Calculated properties

compound & symmetry & functional & remark & result \\
\hline
Li2HfN2 & P-3m1 & r²SCAN & - & electron band mass 0.74 mₑ \\
ordered BaMg0.5Zn0.5S2 & Cm & an optimally tuned hybrid (PBE-based) & - & tuned fraction of short-range exact exchange 30.7 %; Wannier spread Ω of the orbital used for tuning 2.40 Å² \\
Li2GeO3 (lithium metagermanate) & P6_1 & r²SCAN & - & ΔE vs. competing phases 15 meV per atom \\
Ti3B4H & R-3m & r²SCAN & the magnetic order is undecided & site magnetic moment (max.) 0.06 μ_B; magnetization 0.04 T; absolute spin polarisation at the Fermi level 38 %; energy gain of the FM state over the most stable alternative spin configuration 0.0 meV per magnetic atom \\